Crystal; System; Method; Remark; Result
InGaZnO4 (amorphous, quench rate = 270 K/ps); "O atom (bonded to 2 Ga and 1 Zn; 3.55 Å from the defect) at interstitial H (charge -1; as H on metal; nearest metals Zn at 1.6 Å, In at 1.9 Å, Zn at 2.9 Å, In at 3.1 Å and Ga at 3.2 Å)"; HSE06 on r2SCAN geometries; "such values missed their lab check; a learned potential made the glass; usually not the lowest form at this charge; the sign means little, as η is near 1"; C_Q(¹⁷O) -3.91 MHz
pristine ruthenium (0001) substrate; Si atom (bonded to 4 O) of intact adsorbed Si(OEt)4, adsorbate coverage of 0.99 per nm²; RPBE ΔSCF on r2SCAN+rVV10 geometries; "not checked against measurements; the hole is probably overscreened in this small cell"; core-level Si 2p3/2 binding-energy shift (relative to Si bonded to 4 O in gaseous Si(OEt)4, after adding the adsorbate-free surface's work function) 0.88 eV